Calculated properties

Crystal & Symmetry & Method & Cell volume per atom [Å^3/atom] \\
\hline
Ba3Cu2Zn4 & P-6m2, hexagonal & r2SCAN & 27.0 \\
ScPt5Al & P4/mmm & r2SCAN & 16.0 \\
CsTlSeO4 & I-4, tetragonal & r²SCAN+rVV10 & 27.1 \\
V2RuSi & Ama2, orthorhombic & r2SCAN & 12.7 \\